| compound | space group | system | theory | result | measured |
|---|---|---|---|---|---|
| triclinic Y4MnCuTi2O12 | #2 | - | PBE | lattice parameter a 5.334 angstrom; b-axis length 5.765 angstrom; c-axis lattice parameter 7.606 angstrom; ρ 5.414 g/cm3; average nearest-neighbor distance 2.020 angstrom; d_min(Mn–first shell) 1.907 angstrom | - |
| Co2InSb | P21 | - | PBEsol | lattice parameter a 4.933 angstrom; b-axis length 4.919 angstrom; c-axis lattice parameter 4.980 angstrom; ρ 9.757 g/cm3; average nearest-neighbor distance 2.523 angstrom; lattice angle β of the conventional cell 93.24 ° | - |
| orthorhombic CaGa2S4 | #66 | uniaxially strained by -0.75% along [100] | PBEsol | lattice parameter a 5.925 angstrom; b-axis length 9.998 angstrom; c-axis lattice parameter 10.05 angstrom; ρ 3.434 g/cm3; average nearest-neighbor distance 2.364 angstrom; d_min(Ca–first shell) 2.950 angstrom | - |
| rhombohedral CuBiS3 | #167 | P = 6 GPa | PBEsol | lattice parameter a 7.471 angstrom; c-axis lattice parameter 11.11 angstrom; ρ 6.838 g/cm3; average nearest-neighbor distance 2.270 angstrom; shortest Bi nearest-neighbor distance 2.779 angstrom | - |
| monoclinic InGaAl2O6 | #8 | - | PBE | lattice parameter a 11.46 angstrom; b-axis length 3.158 angstrom; c-axis lattice parameter 6.808 angstrom; ρ 4.795 g/cm3; average nearest-neighbor distance 1.850 angstrom; lattice angle β of the conventional cell 109.8 ° | - |
| SbTaSe4 | P-6m2 | -1% biaxial strain in the (0001) plane | PBE+D3(BJ) | lattice parameter a 3.486 angstrom; c-axis lattice parameter 13.08 angstrom; ρ 7.462 g/cm3; average nearest-neighbor distance 2.693 angstrom; d_min(Se–first shell) 2.611 angstrom; d_max from Se to its first coordination shell 2.775 angstrom | - |
| tetragonal MnCoNi6 | #123 | - | PBEsol | lattice parameter a 3.484 angstrom; c-axis lattice parameter 7.007 angstrom; ρ 9.097 g/cm3; average nearest-neighbor distance 2.448 angstrom | - |
| Ti7NbN8 | C2/m | +2% uniaxial strain along [100] | PBEsol | lattice parameter a 20.03 angstrom; b-axis length 2.970 angstrom; c-axis lattice parameter 5.151 angstrom; ρ 5.878 g/cm3; average nearest-neighbor distance 2.107 angstrom; d_min(N–first shell) 2.089 angstrom | - |
| W2Mo2Te5SSe2 | Cm | - | r²SCAN+rVV10 | lattice parameter a 28.27 angstrom; b-axis length 3.432 angstrom; c-axis lattice parameter 5.937 angstrom; ρ 8.180 g/cm3; average nearest-neighbor distance 2.581 angstrom; lattice angle β of the conventional cell 102.0 ° | - |
| monoclinic TiSnPt2S8 | #12 | ε_biax = +1.2% in the (001) plane | PBE | lattice parameter a 12.01 angstrom; b-axis length 7.297 angstrom; c-axis lattice parameter 7.236 angstrom; ρ 5.118 g/cm3; average nearest-neighbor distance 2.433 angstrom; d_min(Pt–first shell) 2.404 angstrom | - |
| tetragonal Pb2HfNbO6 | #123 | uniaxially strained by +1% along [001] | PBEsol | lattice parameter a 4.069 angstrom; c-axis lattice parameter 8.251 angstrom; ρ 9.504 g/cm3; average nearest-neighbor distance 2.200 angstrom; d_min(O–first shell) 2.024 angstrom; d_max from O to its first coordination shell 2.101 angstrom | - |
| tetragonal Sc2V2PtCu | #123 | P = 8 GPa | PBEsol | lattice parameter a 3.007 angstrom; c-axis lattice parameter 10.02 angstrom; ρ 8.260 g/cm3; average nearest-neighbor distance 2.665 angstrom; d_min(Cu–first shell) 2.726 angstrom; d_max from Cu to its first coordination shell 3.007 angstrom | - |
| MgZn5O6 | P31m | -0.75% biaxial strain in the (0001) plane | PBE | lattice parameter a 5.651 angstrom; c-axis lattice parameter 5.323 angstrom; ρ 5.045 g/cm3; average nearest-neighbor distance 1.990 angstrom; d_min(Mg–first shell) 1.977 angstrom; d_max from Mg to its first coordination shell 1.989 angstrom | - |
| TiNbGe2Si2 | C2 | +0.5% uniaxial strain along [100] | PBEsol | lattice parameter a 4.903 angstrom; b-axis length 8.410 angstrom; c-axis lattice parameter 4.977 angstrom; ρ 6.351 g/cm3; average nearest-neighbor distance 2.576 angstrom; d_min(Ge–first shell) 2.562 angstrom | - |
| Ni3Cu2Al5 | P4/mmm | -1.5% uniaxial strain along [110] | PBE | lattice parameter a 2.881 angstrom; c-axis lattice parameter 15.08 angstrom; ρ 5.815 g/cm3; average nearest-neighbor distance 2.502 angstrom; d_min(Cu–first shell) 2.577 angstrom; d_max from Cu to its first coordination shell 3.039 angstrom | - |
| PtPd2NiGe4 | Pm | -1.5% biaxial strain in the (001) plane | PBE | lattice parameter a 5.606 angstrom; b-axis length 3.578 angstrom; c-axis lattice parameter 6.290 angstrom; ρ 9.964 g/cm3; average nearest-neighbor distance 2.460 angstrom; d_min(Pd–first shell) 2.432 angstrom | - |
| In2O3 | Pnma | - | r2SCAN | lattice parameter a 5.730 angstrom; b-axis length 3.165 angstrom; c-axis lattice parameter 13.11 angstrom; ρ 7.756 g/cm3; average nearest-neighbor distance 2.139 angstrom; shortest In nearest-neighbor distance 2.093 angstrom | In2O3 (Ia-3): density = 7.12 g/cm³ (bulk) |
| monoclinic NbWS4 | #8 | ε_biax = +1% in the (100) plane | r²SCAN+D3(BJ) | lattice parameter a 12.18 angstrom; b-axis length 3.286 angstrom; c-axis lattice parameter 5.711 angstrom; ρ 5.958 g/cm3; average nearest-neighbor distance 2.423 angstrom; d_min(S–first shell) 2.410 angstrom | - |
| hexagonal Pd2Si | #194 | P = 1.5 GPa | r2SCAN | lattice parameter a 4.157 angstrom; c-axis lattice parameter 5.626 angstrom; ρ 9.501 g/cm3; average nearest-neighbor distance 2.527 angstrom; d_min(Pd–first shell) 2.400 angstrom; d_max from Pd to its first coordination shell 2.813 angstrom | Pd2Si (P-62m) at ambient pressure: density = 9.59 g/cm³ |
| hexagonal TiMoTe4 | #187 | ε_biax = +3% in the (0001) plane | rev-vdW-DF2 | lattice parameter a 3.746 angstrom; c-axis lattice parameter 13.55 angstrom; ρ 6.596 g/cm3; average nearest-neighbor distance 2.786 angstrom; d_min(Mo–first shell) 2.779 angstrom; d_max from Mo to its first coordination shell 2.779 angstrom | - |
| orthorhombic YErFeSe4 | #36 | - | PBE | lattice parameter a 3.960 angstrom; b-axis length 12.61 angstrom; c-axis lattice parameter 13.30 angstrom | - |
| TiW2NbS8 | P3m1 | +1% biaxial strain in the (0001) plane | PBE+D3(BJ) | lattice parameter a 3.254 angstrom; c-axis lattice parameter 23.79 angstrom; ρ 5.824 g/cm3; average nearest-neighbor distance 2.430 angstrom; d_min(S–first shell) 2.407 angstrom; d_max from S to its first coordination shell 2.459 angstrom | - |
| orthorhombic BaPbO2 | #28 | - | PBEsol | lattice parameter a 5.171 angstrom; b-axis length 5.569 angstrom; c-axis lattice parameter 5.428 angstrom; ρ 8.001 g/cm3; average nearest-neighbor distance 2.321 angstrom | - |
| Sc2GaAlO6 | R3 | +1.5% biaxial strain in the (0001) plane | PBEsol | lattice parameter a 5.180 angstrom; c-axis lattice parameter 13.58 angstrom; ρ 4.463 g/cm3; average nearest-neighbor distance 1.962 angstrom; d_min(Al–first shell) 1.912 angstrom; d_max from Al to its first coordination shell 1.993 angstrom | - |